Q: What does r2SCAN molecular dynamics give for the recoil ejection of Br from the surface of initially bare amorphous InGaZnO₄ surface modified by 1.7 added HBr per nm² (kick along the outward normal to the Br atom, which has 1 Br-Ga bond to the surface and lies 0.52 Å below the highest atom, 1.16 nm² cell at 0 K, one trajectory after a recoil of 4.917 eV) (remark: a learned potential made the glass)?
A: The rise of the Br (at 176.8 fs) is 3.50 Å.